We ran DFT (r2SCAN) on oxygen vacancy in low-density amorphous InGaZnO₄ (5.24 g/cm³) (model 6 (168 atoms/cell), Fermi level at EC, reservoir ½O₂) (remark: a learned potential made the glass; not checked against measurements; corrected for the glass's own relaxation) and found that its lowest formation energy plus long-range migration barrier (charge +2) is 4.28 eV.